Simulation summary

Crystal	Symmetry	System	Method	Lowest zone-center optical phonon frequency (negative if imaginary) [cm⁻¹]
FeCd2Ag	P4/mmm	+3% biaxial strain in the (001) plane, other dimensions held	DFT-HSE06	67.06